{"formula": "Cr3COF3", "sg": "Imm2, no. 44", "xc": "r2SCAN+rVV10", "remark": "the magnetic order is undecided", "maximum local moment m_max [μB]": 2.53, "magnetic polarization J [T]": 0.41, "energy of the lowest non-ferromagnetic order relative to the ferromagnetic state [meV per magnetic atom]": -140}
{"formula": "Cu3K8O8", "sg": "P-1, no. 2", "xc": "r2SCAN", "maximum local moment m_max [μB]": 0.55, "magnetic polarization J [T]": 0.00, "energy of the lowest non-ferromagnetic order relative to the ferromagnetic state [meV per magnetic atom]": 0.0}
{"formula": "Fe3Li5Si2O10", "sg": "C2, no. 5", "xc": "r2SCAN+U", "remark": "the magnetic order is undecided", "maximum local moment m_max [μB]": 3.87, "magnetic polarization J [T]": 0.00, "energy of the lowest non-ferromagnetic order relative to the ferromagnetic state [meV per magnetic atom]": -53}
{"formula": "SnCo2Y", "sg": "Fm-3m, no. 225", "xc": "r2SCAN", "maximum local moment m_max [μB]": 1.48, "magnetic polarization J [T]": 0.00, "magnitude of the spin polarisation P at the Fermi energy [%]": 0.0, "energy of the lowest non-ferromagnetic order relative to the ferromagnetic state [meV per magnetic atom]": -123}
{"formula": "WVO4", "sg": "Cmmm, no. 65", "xc": "r2SCAN+U", "maximum local moment m_max [μB]": 1.55, "magnetic polarization J [T]": 0.53, "energy of the lowest non-ferromagnetic order relative to the ferromagnetic state [meV per magnetic atom]": 2}
{"formula": "Bi4V3CsTe", "sg": "P6/mmm, no. 191", "xc": "r2SCAN", "maximum local moment m_max [μB]": 1.90, "magnitude of the spin polarisation P at the Fermi energy [%]": 4}
{"formula": "Fe3Ca2As4", "sg": "Ibam, no. 72", "xc": "r2SCAN", "maximum local moment m_max [μB]": 2.78, "magnetic polarization J [T]": 0.15, "magnitude of the spin polarisation P at the Fermi energy [%]": 34, "energy of the lowest non-ferromagnetic order relative to the ferromagnetic state [meV per magnetic atom]": -123}
{"formula": "Mn4AsCl5", "sg": "P-1, no. 2", "xc": "r2SCAN+U+rVV10", "maximum local moment m_max [μB]": 4.43, "magnetic polarization J [T]": 0.00, "energy of the lowest non-ferromagnetic order relative to the ferromagnetic state [meV per magnetic atom]": -76.3}
{"formula": "Ni3Ca", "sg": "R-3m, no. 166", "xc": "r2SCAN", "maximum local moment m_max [μB]": 0.52, "magnetic polarization J [T]": 0.22, "magnitude of the spin polarisation P at the Fermi energy [%]": 53}
{"formula": "Y2GdAs2", "sg": "R-3m, no. 166", "xc": "r2SCAN", "maximum local moment m_max [μB]": 7.07, "magnetic polarization J [T]": 0.00, "magnitude of the spin polarisation P at the Fermi energy [%]": 0.0, "energy of the lowest non-ferromagnetic order relative to the ferromagnetic state [meV per magnetic atom]": -43}
{"formula": "TcWNa2O6", "sg": "P21/m, no. 11", "xc": "r2SCAN+rVV10", "maximum local moment m_max [μB]": 1.34, "magnetic polarization J [T]": 0.00, "energy of the lowest non-ferromagnetic order relative to the ferromagnetic state [meV per magnetic atom]": -270}
{"formula": "Sc2TcO5", "sg": "C2/c", "xc": "r2SCAN", "maximum local moment m_max [μB]": 1.69, "magnetic polarization J [T]": 0.00, "energy of the lowest non-ferromagnetic order relative to the ferromagnetic state [meV per magnetic atom]": -23}
{"formula": "Mn4KSb3", "sg": "P4/mmm, no. 123", "xc": "r2SCAN", "maximum local moment m_max [μB]": 4.18, "magnetic polarization J [T]": 0.00, "energy of the lowest non-ferromagnetic order relative to the ferromagnetic state [meV per magnetic atom]": -287}
{"formula": "Fe3Mn2CoO8", "sg": "R-3m, no. 166", "xc": "r2SCAN", "maximum local moment m_max [μB]": 3.84, "magnetic polarization J [T]": 0.40, "energy of the lowest non-ferromagnetic order relative to the ferromagnetic state [meV per magnetic atom]": -264}
{"formula": "GdNi9Si4", "sg": "I4/mcm", "xc": "r2SCAN", "remark": "the magnetic order is undecided", "maximum local moment m_max [μB]": 7.07, "magnetic polarization J [T]": 0.50, "magnitude of the spin polarisation P at the Fermi energy [%]": 2}
{"formula": "LiTcO(PO4)", "sg": "Cmme", "xc": "r2SCAN", "maximum local moment m_max [μB]": 1.43, "magnetic polarization J [T]": 0.00, "energy of the lowest non-ferromagnetic order relative to the ferromagnetic state [meV per magnetic atom]": -281}